Mg$_5$Pd$_4$Ni(101) surface [P4/mmm, tetragonal], 11.8 Å film
functional: HSE
remark: doubtful: it includes the strain energy of another functional's geometry
γ$_{surf}$: 1.47 J m⁻²